Calculations on Co3Rh (Pm-3m, cubic) with DFT (PBEsol) yield a lattice parameter a of 3.568 Å, a D_calc of 10.23 g/cm3, an avg. NN distance rNN of 2.523 Å and a separation of the closest pair of atoms of 2.523 Å.
With r2SCAN meta-GGA, we obtain for the Br_S defect (site 4 of 4) in Zn5CdS6 (R3, rhombohedral) (1 out of 12) a lattice parameter a of 6.825 Å, a c of 19.05 Å, an avg. dopant–NN distance (4 neighbors) of 2.700 Å and an atomic volume change ΔΩ/Ω0 of 4.333 %.
Calculations on the Co_B defect in BN (F-43m, cubic) (6.25% Co doping) with r2SCAN meta-GGA yield a lattice parameter a of 3.664 Å, an avg. dopant–NN distance (4 neighbors) of 1.801 Å and an atomic volume change ΔΩ/Ω0 of 4.540 %.
With DFT (PBEsol), we obtain for Y8Si3PTe4 (R-3m, rhombohedral) a lattice parameter a of 8.291 Å and a c of 20.92 Å.
Calculations on Ag substituting for Au in Nb3Au2 (I4/mmm) (1 in 10) with r2SCAN meta-GGA yield a lattice parameter a of 3.396 Å, a c of 15.34 Å, an avg. dopant–NN distance (14 neighbors) of 3.036 Å and an atomic volume change ΔΩ/Ω0 of -0.035 %.
Calculations on the Al_Co defect in GaCo2V (Fm-3m, cubic) (1 out of 16) with DFT (PBEsol) yield a lattice parameter a of 5.710 Å, an avg. dopant–NN distance (8 neighbors) of 2.547 Å and an atomic volume change ΔΩ/Ω0 of 1.385 %.
With r2SCAN meta-GGA, we obtain for the Pb_Si defect in ThSi2-type YSi2 (1 out of 20) a lattice parameter a of 3.971 Å, a c of 15.11 Å, an avg. dopant–NN distance (3 neighbors) of 2.667 Å and an atomic volume change ΔΩ/Ω0 of 3.658 %.
With r2SCAN meta-GGA, we obtain for In2AlAsSb2 (F222) a lattice parameter a of 3.179 Å, a lattice constant b of 7.816 Å, a c of 23.79 Å, a D_calc of 6.461 g/cm3, an avg. NN distance rNN of 2.802 Å and an average bond length from Al to its 6 closest atoms of 2.922 Å.
With r2SCAN meta-GGA, we obtain for the Cd_Zn defect (6-fold site) in Zn4NiY (P-6m2, hexagonal) (1 out of 24) a lattice parameter a of 5.146 Å, a c of 4.176 Å, an avg. dopant–NN distance (6 neighbors) of 2.656 Å and an atomic volume change ΔΩ/Ω0 of 1.355 %.
Calculations on rock-salt HgTe with r2SCAN meta-GGA yield a lattice parameter a of 6.088 Å, a D_calc of 9.660 g/cm3, an avg. NN distance rNN of 3.044 Å and an average bond length from Te to its 6 closest atoms of 3.044 Å. As measured, HgTe (zincblende, F-43m) has a density of 8.12 g/cm³ (calculated from unit cell).
Calculations on Nb8Al (Fmmm) with r2SCAN meta-GGA yield a lattice parameter a of 4.617 Å, a lattice constant b of 9.823 Å and a c of 14.13 Å.
With r2SCAN meta-GGA, we obtain for the W_Si defect (site 4 of 8) in 24R-SiC (12.5% W doping) a lattice parameter a of 3.087 Å, a c of 62.09 Å, an avg. dopant–NN distance (4 neighbors) of 2.047 Å and an atomic volume change ΔΩ/Ω0 of 3.282 %.